formula; system; theory; remark; result
a-SiOCN containing 11 at.% H (Si40O40N18C10H14 cell); reaction Si-C + NH3 → Si-NH2 + H-C of one molecule with one Si-C bond, at one 1.98 Å bond picked for a low transition state and for a low product, with the attacked Si bonded to 2 O, 1 N and 1 C, and the leaving C to 2 H and 2 Si at angles of 97°, 109° and 140° to the bond; PBE0-D3(BJ) on r2SCAN+rVV10 geometries; "barely checked against measurements; the glass is a bond-switching model; probably about 0.2 eV too low, to judge by coupled cluster on molecules"; transition state energy ETS (referenced to the free gas and pristine glass) 0.14 eV
polar o-HfO2 with 6.25% of the cations replaced by Sm and 1.56% of the O sites left vacant as compensation; zero external stress, single Hf30Sm2O63 SQS cell, lowest-lying free (unconstrained) switching path found, 32-f.u. cell; HSE06 on r2SCAN+rVV10 geometries; 4f levels left out; calculated bandgap energy (at the transition state) 5.04 eV
monoclinic (P21/c) Hf0.5Zr0.5O2 with Y on 6.25% and Ge on 3.12% of cation sites and compensating vacancies on 1.56% of O sites; zero external stress, random alloy modelled by one Zr15Hf14Y2GeO63 SQS; DFT (r2SCAN); not checked against measurements; mean optical dielectric constant 4.59
low-density non-crystalline InGaZnO4 (mass density 5.53 g/cm³); O atom (bonded to 2 In, 1 Ga and 1 Zn at 1.93 to 2.34 Å), defect-free quenched configuration #7; r2SCAN with semicore states; "such values missed their lab check; a learned potential made the glass"; C_Q (e²qQ/h) of ¹⁷O 1.26 MHz
amorphous InGaO_x (In/Ga = 1/1); "O atom (neighbours Ga at 1.84 Å (which has 4 O), In at 2.06 Å (4 O), In at 2.27 Å (6 O); H at 2.05 Å; 2.05 Å from the defect) at interstitial H (charge 0; as H on metal; nearest metals In at 1.9 Å, Ga at 2.3 Å, In at 2.5 Å, Ga at 2.9 Å and In at 3.1 Å)"; LAK on r2SCAN geometries; "a learned potential made the glass; the structure isn't a minimum in HSE06; this form is never the stable one in HSE06"; "¹⁷O a_iso -41.6 MHz; smallest-magnitude ¹⁷O A-tensor principal component -14.7 MHz; principal ¹⁷O HFCC (middle in magnitude) -15.8 MHz; largest-magnitude principal component of the oxygen-17 hyperfine interaction -94.4 MHz"
gas-phase dissociation SiCl2(SMe) → SiCl2 + SMe; -; PBE0-D3(BJ)//ωB97X-D3(BJ); not checked against measurements; bond dissociation energy (BDE) at 0 K 2.08 eV
Ga2O3 with an amorphous structure; "O atom (bonded to 3 Ga; 3.41 Å from the defect) at an O vacancy holding two H (charge +2; as one H on metal and a hydroxyl; the missing O was bonded to 3 Ga; nearest metals Ga at 1.8 Å, Ga at 1.8 Å, Ga at 2.6 Å, Ga at 3.1 Å and Ga at 3.5 Å)"; DFT (r2SCAN); "such values missed their lab check; a learned potential made the glass"; "C_Q (e²qQ/h) of ¹⁷O 5.16 MHz; quadrupolar asymmetry 0.47"
the gas-phase reaction MoO2Br2 + SiH3NHSiH3 → MoO2(N(SiH3)2)Br + HBr; "second reactant: a molecular model of an imide bridge; surface modeled: silicon nitride"; transition-state theory with Eckart tunneling on r2SCAN-D4//ωB97X-D3(BJ); not checked against measurements; "common logarithm of the high-pressure limiting rate coefficient in cm³ molecule⁻¹ s⁻¹ at 100 °C -24.0; common logarithm of the high-pressure limiting rate coefficient in cm³ molecule⁻¹ s⁻¹ at 200 °C -22.2; common logarithm of the high-pressure limiting rate coefficient in cm³ molecule⁻¹ s⁻¹ at 300 °C -21.0; common logarithm of the high-pressure limiting rate coefficient in cm³ molecule⁻¹ s⁻¹ at 400 °C -20.1"
OH-terminated amorphous Al2O3 (7.2 OH nm⁻²); "reaction C3H9Si* + H2 → C3H10Si + H* at a full inhibitor layer of (diethylamino)trimethylsilane (bound by SiMe3(NEt2) + H* → SiC3H9* + C4H11N; 2.7 per nm²), simulation cell cross-section 1.11 nm²"; rev-vdW-DF2//r2SCAN+rVV10; "r2SCAN+rVV10 missed its lab check on layers' densities and losses; one patch of a glass that a learned potential made; the slab has a lower form"; "activation energy Ea referenced to the adsorbed state 2.18 eV; transition-state energy referenced to the reactants at infinite separation 2.13 eV; energy of the adsorbed products relative to the separated reactants 1.00 eV; ΔEr for non-interacting reactants going to non-interacting products 1.26 eV; energy cost of desorbing the volatile by-product 0.25 eV"
substrate-free film of 6 cation layers cut parallel to (001) from crystalline GeO2 of the α-PbO2 structure type (Pbcn); indexing cell: 4.3 × 5.3 × 4.8 Å, adsorbates: none; r2SCAN+rVV10; not checked against measurements; "surface formation energy (mean of both faces) 1.87 J/m^2; total energy referenced to the bulk rutile structure (space group P42/mnm) 545.9 meV per cation; relative energy of the corresponding bulk phase (bulk rutile, P42/mnm, taken as zero) 99.7 meV per cation; vacuum-level difference ΔE_vac between the two sides (absolute value) 0.00 eV"
amorphous InGaO_x (In/Ga = 3/1); In atom (bonded to 6 O at 2.10 to 2.51 Å), defect-free quenched configuration #4; r2SCAN with semicore states; "such values missed their lab check, which had only other elements; a learned potential made the glass; the sign means little, as η is near 1"; C_Q (e²qQ/h) of ¹¹⁵In -183 MHz
dissociative electron capture by gaseous TeO(OH)2 to give Te(OH)2 + O⁻; -; ωB97M-V//ωB97X-D3(BJ); not checked against measurements; thermochemical threshold at 0 K 2.56 eV